{"formula": "Cu2STe", "sg": "Cm", "xc": "GGA-PBEsol", "average distance from the Cu site to its first coordination shell [Å]": 2.223}
{"formula": "Cu2TaCo3", "sg": "Cm", "xc": "GGA-PBEsol", "average distance from the Cu site to its first coordination shell [Å]": 2.545}